Calculated properties

Crystal  Space group  Method  Wavelength of the dip in R(λ) [nm]  Reflectivity at the dip wavelength [%]
CrNi2Rh5  I4/mmm  r²SCAN  390  68